{"formula": "CaCo2B2", "sg": "I4/mmm", "xc": "r²SCAN", "spectral position of the reflectivity minimum [nm]": 460, "reflectance at the dip minimum [%]": 27}
{"formula": "SrCu2Al2", "sg": "P4/nmm", "xc": "r²SCAN", "spectral position of the reflectivity minimum [nm]": 520, "reflectance at the dip minimum [%]": 61}
{"formula": "Ti4CoGe", "sg": "P4/mcc", "xc": "r²SCAN", "spectral position of the reflectivity minimum [nm]": 490, "reflectance at the dip minimum [%]": 49}
{"formula": "Ca6ZnGa", "sg": "I4/mmm", "xc": "r²SCAN", "spectral position of the reflectivity minimum [nm]": 410, "reflectance at the dip minimum [%]": 38}
{"formula": "Mg5Zr", "sg": "P-1", "xc": "r²SCAN", "spectral position of the reflectivity minimum [nm]": 560, "reflectance at the dip minimum [%]": 63}
{"formula": "NbNiCu", "sg": "P-6m2", "xc": "r²SCAN", "spectral position of the reflectivity minimum [nm]": 640, "reflectance at the dip minimum [%]": 54}
{"formula": "Zr2CSe", "sg": "R3m", "xc": "r²SCAN", "spectral position of the reflectivity minimum [nm]": 460, "reflectance at the dip minimum [%]": 33}
{"formula": "Zr7Sn", "sg": "Fm-3m", "xc": "r²SCAN", "spectral position of the reflectivity minimum [nm]": 580, "reflectance at the dip minimum [%]": 50}
{"formula": "TiNbGa", "sg": "P63/mmc", "xc": "r²SCAN", "spectral position of the reflectivity minimum [nm]": 690, "reflectance at the dip minimum [%]": 53}
{"formula": "Ba2PdSi", "sg": "Amm2", "xc": "r²SCAN", "spectral position of the reflectivity minimum [nm]": 670, "reflectance at the dip minimum [%]": 39}
{"formula": "LaNb2Al4", "sg": "I4/mmm", "xc": "r²SCAN", "spectral position of the reflectivity minimum [nm]": 610, "reflectance at the dip minimum [%]": 47}
{"formula": "Ba2SrCaPt", "sg": "P4/mmm", "xc": "r²SCAN", "spectral position of the reflectivity minimum [nm]": 460, "reflectance at the dip minimum [%]": 27}
{"formula": "Hf2TaNb5", "sg": "I4/mmm", "xc": "r²SCAN", "spectral position of the reflectivity minimum [nm]": 520, "reflectance at the dip minimum [%]": 44}
{"formula": "Mg4Au2Zn", "sg": "R-3m", "xc": "r²SCAN", "spectral position of the reflectivity minimum [nm]": 620, "reflectance at the dip minimum [%]": 70}
{"formula": "Ac2H5", "sg": "I41/amd", "xc": "r²SCAN", "spectral position of the reflectivity minimum [nm]": 430, "reflectance at the dip minimum [%]": 13}
{"formula": "Ba4AuIn2", "sg": "I4/mmm", "xc": "r²SCAN", "spectral position of the reflectivity minimum [nm]": 530, "reflectance at the dip minimum [%]": 46}